First-principles data

Task: estimate the r2SCAN result for N4Sr3U (space group No. 13).
Answer: 6d-projected electron count per U site in the occupied bands 2.1, centre of gravity of the occupied U 6d states with respect to the top of the valence band -2.30 eV, 5f-projected electron count per U site in the occupied bands 2.6, centre of gravity of the occupied U 5f states with respect to the top of the valence band -1.11 eV, 2p-projected electron count per N site in the occupied bands 4.3 and centre of gravity of the occupied N 2p states with respect to the top of the valence band -1.39 eV

Q: What does r2SCAN give for CoPaPb2S5 (space group No. 36)?
A: The 5f-projected electron count per Pa site in the occupied bands is 1.7, the centre of gravity of the occupied Pa 5f states with respect to the top of the valence band is -2.20 eV, the 3p-projected electron count per S site in the occupied bands is 4.5 and the centre of gravity of the occupied S 3p states with respect to the top of the valence band is -3.38 eV.